First-principles data

* orthorhombic CuGeO3, ultrathin sheet, 2-layer: rVV10 (remark: not the ground state) ionization energy 6.37 eV
* hexagonal RbScTe2(11-20) surface [#194], d_slab = 10.6 Å: DFT-PBEsol ionization energy 4.09 eV
* tetragonal CdZn4S4Se(100) surface [#119], d_slab = 3.9 Å: r²SCAN+D4 ionization energy 6.06 eV
* monoclinic In4GaPSb4(010) surface [#8], d_slab = 6.7 Å: DFT-HSE06 ionization energy 5.06 eV
* LiInI4O12, Ti atom occupying an I lattice site (site 2 of 2) in a sheet, site fraction 1/8: PBEsol+U (remark: doubtful) ionization energy 6.69 eV
* CdZn4S2Te3 [R3m], (11-20) surface, 8.3 Å film: DFT-r2SCAN ionization energy 5.72 eV
* rhombohedral Ga4AlN2P3(11-20) surface [#160], d_slab = 7.2 Å: r²SCAN+SOC ionization energy 5.63 eV
* orthorhombic CaY2Se4(110) surface [#74], d_slab = 8.7 Å: MS1 ionization energy 5.31 eV